DFT results

At the SCAN+rVV10 level, BaBi₂ZrO₆ (R-3, no. 148) shows an electron effective mass of 0.62 m_e.
At the GGA-PBEsol level, LiHgI₃ (C2/m, no. 12) shows a volume of 34.4 Å³/atom.
At the rVV10 level, HfZr2S2Se4 (P3m1) (at 3 GPa) shows a volume of 23.3 Å³/atom.
According to r²SCAN, Sc₆AlN₇ (I4/mmm, no. 139) has a volume of 11.0 Å³/atom.
At the BEEF-vdW level, RhCo4 (I4/m) shows a magnetic moment of 1.55 μB/atom.
At the r²SCAN level, NbSiC₂ (P6₃mc, no. 186) shows a density of states within about 0.2 eV of the Fermi level of 0.419 states/eV per atom.
Experimentally, unstrained YSi (Cmcm) has a band gap of 0 eV (metallic, no gap). At the AM05 level, CrB-type yttrium monosilicide (Cmcm, no. 63) (-1.6% axial strain in the [100] direction) shows a computed band gap of 0.00 eV.
According to r²SCAN, TaVWRu (P4mm) (-4.5% uniaxial strain along [110]) has a lattice constant a of 3.077 Å, a lattice constant c of 6.324 Å, a density of 14.37 g/cm³, a mean distance to the nearest neighbour of 2.595 Å, a shortest distance from W to its first shell of neighbours of 2.561 Å and a longest distance from W to its first shell of neighbours of 3.310 Å.